DFT results

Within SOGGA11, CaCoPH (No. 166) is found to have an average volume per atom of 15.1 Å3/atom. Hf4AlN2Te (No. 187) was studied in MACE-MPA-0 (machine-learned potential), where its bulk modulus B equals 150 GPa.